Calculated properties

HfK2S3 (space group Cmcm) by r²SCAN+rVV10 -> me* 0.68 m₀
C20H8O6 (space group I41md) by r²SCAN+rVV10 -> me* 14.00 m₀
Cr4AlCuSe8 (space group F-43m) by r2SCAN meta-GGA -> me* 0.32 m₀
RbInSe2O8 (space group R-3) by r2SCAN meta-GGA -> me* 0.57 m₀
RbKGeI4 (space group I4mm) by r²SCAN+rVV10 -> me* 0.18 m₀
C12H14FeN4O6 (space group P-1) by r²SCAN+rVV10 -> me* 1.60 m₀
C15H13N3O2S (space group P-1) by r²SCAN+rVV10 -> me* 14.00 m₀
ordered BaSe0.75S0.25 (space group Cmmm) by r²SCAN+rVV10 -> me* 0.43 m₀
V2GaO5 (space group P-1) by r²SCAN+U -> me* 2.70 m₀
Pt4BiSr4O11 (space group P-1) by r2SCAN meta-GGA -> me* 1.50 m₀
Sc3SBr4Cl3 (space group P3m1) by r²SCAN+rVV10 -> me* 2.10 m₀
AsSe2 (space group C2/m) by r²SCAN+rVV10 -> me* 0.27 m₀